First-principles data

[r²SCAN+rVV10 on rescaled rev-vdW-DF2 geometries] substitutional Zn at the Ti site 0.6 Å below the Si/Ti-terminated C54-TiSi₂(131) surface, axes chosen so that a < b < c (remark: the same calculation in rev-vdW-DF2 missed its lab check on pure metals): energy to replace one titanium atom with zinc using the elemental solids as reservoirs = 2.50 eV, segregation energy relative to the equivalent site 4.6 Å below the surface (negative if this site is favored) = -0.81 eV